Simulation summary

compound	symmetry	case	functional	remark	result
O vacancy with two H inside, in amorphous InGaZnO (cation ratio In:Ga:Zn = 3:2:1)	-	avg. over sites	HISS	a learned potential made the glass; not checked against measurements	(2+/0) thermodynamic transition level below the conduction band edge -0.40 eV; position of the +2/0 charge-state transition below the conduction band bottom, once each charge state has taken any downhill hop -0.36 eV
a-InGaZnO<sub>4</sub> model prepared by cooling at 3 K/ps	-	O atom (bonded to 1 In, 1 Ga and 2 Zn; 3.23 Å from the defect) at an O vacancy (charge +2; the missing O was bonded to 1 In and 2 Ga; nearest metals Ga at 2.4 Å, Zn at 2.7 Å, Ga at 2.7 Å, In at 2.8 Å and Zn at 2.8 Å)	r2SCAN	such values missed their lab check; a learned potential made the glass	¹⁷O QCC (C_Q) -1.46 MHz; asymmetry parameter η of the electric field gradient tensor 0.48
α-Al2O3	R-3c	vacancy of Al next to a vacancy of O, in its lowest form at each charge	HSE06	not checked against measurements	relaxation volume in charge state +1 with the Fermi level at the valence band maximum 4.7 Å3; relaxation volume (charge state +1, electron reservoir at the CBM) 12.9 Å3
RuSi	Pm-3m, cubic	random distribution of silicon vacancies, c = 6.1/100 per lattice site, or 12% relative to Si sites only, static ions, directional average	r2SCAN + Kubo-Greenwood on PBEsol geometries	not checked against measurements; over 15% unsure, as the sampled cells differ	residual resistivity ρ<sub>0</sub> 37.3 μΩ cm; residual resistivity per unit defect concentration 6.1 μΩ cm per % of sites
amorphous indium gallium zinc oxide with an atomic ratio of In:Ga:Zn = 2:1:3	-	O atom (bonded to 2 In and 1 Zn; to 2 In and 2 Zn without the defect; 3.67 Å from the defect) at interstitial H (charge -1; as H on metal; nearest metals Zn at 1.6 Å, Zn at 1.7 Å, In at 2.9 Å, In at 3.1 Å and Zn at 3.3 Å)	HSE06 on r2SCAN geometries	such values missed their lab check; a learned potential made the glass; usually not the lowest form at this charge	¹⁷O QCC (C_Q) -3.56 MHz
H-covered Ge(001)-2×1	-	reaction H* + H* → H2(g) (recombinative desorption) with one atom from each of two neighbouring top atoms that aren't dimerised (GeH-H and GeH-H), 2.56 nm² cell	r2SCAN+rVV10	not checked against measurements	reaction energy including product desorption -0.02 eV; ΔE<sub>rxn</sub> (adsorbed products, before desorption) -0.03 eV; desorption energy E<sub>des</sub> (gaseous product) 0.01 eV
gas-phase reaction IrO2 → Ir + O2	-	-	CCSD(T)//PBE0-D3(BJ)	not checked against measurements; spin-orbit coupling is treated only roughly; the program warned about an electronic state	heat of reaction, ΔH, at 298 K 486.9 kJ mol⁻¹
SiHF<sub>2</sub>(ads) → SiHF(ads) + F(ads) on the Mo(111) surface	-	-	harmonic transition-state theory on RPBE//rev-vdW-DF2	-	log₁₀ of the forward rate constant k<sub>f</sub> (s⁻¹) at 200 °C 10.0; log₁₀ of the forward rate constant k<sub>f</sub> (s⁻¹) at 300 °C 10.6; log₁₀ of the forward rate constant k<sub>f</sub> (s⁻¹) at 400 °C 11.0; lg(k<sub>rev</sub>/s⁻¹) at 300 °C, site-normalised, unit coverages 7.5
H-covered GaN(0001)	-	reaction GaCH3(g) + H* → GaH(CH3)* (insertion in a surface bond) at a surface Ga atom, H on three top atoms in four, 1.05 nm² cell	ωB97M-V//r2SCAN+rVV10	not checked against measurements; other bonds change too	overall reaction energy, from the separated reactants to the product -2.03 eV
V_O near the interfaces of a HfO<sub>2</sub>/SiO<sub>2</sub> bilayer on Si(001)	-	0.9 Å into the amorphous SiO2 from interface 4, the lower (001) face of Si against SiO2, at a site bonded to 2 Si, Fermi level at the VBM of Si, against O2 molecules	r2SCAN	one site in one model; not converged with the cell's size; not checked against measurements	defect formation energy in charge state +2 6.49 eV
lone rhodium adatom at an A step on Rh(111) whose edge has nickel in every second site	-	-	RPBE	the slab's magnetism may be an artefact; the added element's arrangement is assumed	E<sub>step</sub> − E<sub>terrace</sub> (adatom at the lower step edge) -0.954 eV
amorphous In-Ga-Zn oxide (In:Ga:Zn = 1:1:4)	-	H atom (neighbours Zn at 1.64 Å (which has 3 O), Zn at 1.73 Å (3 O); nearest O at 2.80 and 2.86 Å) at an O vacancy holding one H (charge +1; as H on metal; the missing O was bonded to 4 Zn; nearest metals Zn at 2.1 Å, Zn at 2.3 Å, Zn at 2.4 Å, Zn at 2.6 Å and Zn at 3.3 Å)	HSE06 on r2SCAN geometries	such values missed their lab check, which had only other elements; a learned potential made the glass; includes a lasting rearrangement of the glass	²H C_Q 0.058 MHz; asymmetry parameter η of the electric field gradient tensor 0.51
quartz (SiO<sub>2</sub>)	P3<sub>2</sub>21, trigonal	interstitial Au (Au<sub>i</sub>), total magnetic moment 0 μB for q = +1 and 1 μB for q = 0	DD-r2SCAN	one charge is never the lowest (negative U); from an extrapolated curve; such barriers missed their lab check, and real ones can be far lower	classical electron capture barrier at charge +1 from the configuration coordinate diagram 0.38 eV
V_Ge near the interface of a pseudomorphic Si<sub>0.75</sub>Ge<sub>0.25</sub> epilayer on Si(001)	-	7.6 Å into Si<sub>0.75</sub>Ge<sub>0.25</sub> from interface no. 1, site having 2 Ge and 2 Si atoms as bonding partners	HSE06	one site in one model	total spin magnetization in charge state 0 0.00 μB; shortest distance between neighbouring atoms across the vacancy, Si-Ge, charge state 0 2.90 Å
pseudomorphic Pd on Rh(110)	-	-	r2SCAN+rVV10	-	lattice mismatch strain with respect to the film's own fcc (110) (positive for a film in tension) -2.6 %
amorphous In-Ga-Zn oxide (In:Ga:Zn = 4:2:3)	-	O atom (neighbours Ga at 2.03 Å (which has 5 O), In at 2.07 Å (5 O), In at 2.16 Å (5 O)), defect-free, quenched sample 2, 1 eV broadening, energy scale calibrated to ZnO's measured peak	r2SCAN with a full core hole	such values missed their lab check; a learned potential made the glass	O K-edge XANES onset energy at σ = 0.25 Mb 531.08 eV; center of mass of the O K-edge XAS spectrum between 528 and 548 eV 538.39 eV; X-ray absorption peak energy E<sub>p</sub> (O K edge, 1st of 5 peaks) 533.1 eV; O K-edge XAS peak position (peak 2 of 5) 534.7 eV; oxygen K-edge NEXAFS peak position (3rd peak out of 5) 537.4 eV; position of the 4th of 5 absorption peaks at the O K edge 538.8 eV